bare Si(100), with buckled dimers (p(2×2)), surface Si atom (bonded to 3 Si, and to O of the adsorbate; 0.3 Å below the adsorbate-free surface's top heavy atom) beside reacted SOCl2 (split into OS (on Si) and 2 × Cl (on Si)), coverage 0.85 per nm² / PBEsol ΔSCF on r²SCAN+rVV10 geometries (remark: its lab check passed, but had no case like this; other products may be lower) / BE(Si 2p3/2) relative to E_vac of the surface prior to adsorption (single-line experimental calibration) 105.10 eV / silicon 2p3/2 core-electron binding energy shift (ΔCEBE) from the same level in the substrate 0.75 eV